First-principles data

[PBE0-D3(BJ)//ωB97X-D3(BJ)] the gas-phase reaction Hf(CH3O)(MeCp)2(CH3) + Si(NH2)4 → Hf(MeCp)2(CH3)(NH2) + Si(NH2)3(OCH3), second reactant: a molecular model of an amino group; surface modeled: silicon nitride (remark: not checked against measurements): relative enthalpy ΔH of the singlet TS in step 1 of 2 at 298 K (separated reactants as zero) = 6.2 kJ/mol
[r²SCAN] Ti solute at the Σ13 (31-40)/[0001] symmetrical tilt grain boundary of hcp Ru, Ru-site substitution, d = 2.5 Å from the GB plane, GB area per solute 0.83 nm² (remark: this method missed its lab check): E_seg vs. substitutional solute in bulk Ru (E_seg < 0: segregation favored) = -0.46 eV
[ωB97M-V/SMD//B3LYP-D4 with no outer waters] water-solvated [Te(OH)6] complex, singlet state, octahedral geometry: HOMO energy level (E_HOMO) = -11.533 eV, LUMO energy (may be a diffuse state) = -0.443 eV, solvation energy from a continuum solvent model = -108.5 kJ/mol, dipole moment μ = 5.81 D
[ωB97M-V without VV10//ωB97X-D3(BJ)] gaseous AlMe2(acac), name: (acetylacetonato)dimethylaluminium (remark: not checked against measurements): electronic contribution to the mean static polarizability = 17.8 Å^3